Within HSE06-D3(BJ)//r2SCAN+rVV10 with a ωB97M-V cluster correction, the etch step (*O)Si(OH)3 + H2O(g) + H2O(g) → *OH + H2O(g) + Si(OH)4(g) (H2O breaking the last Si-O back bond, with a second H2O as the proton's relay; once the site has reacted with 2 H2O) on low quartz SiO2(10-10) with 7.6 vicinal silanols per square nanometre (lateral cell size: 1.31 nm²) (remark: not checked against measurements; a better way to the gas may need less; other bonds change too) is found to have an energy cost of releasing both volatile products from the surface into the gas phase of 1.74 eV.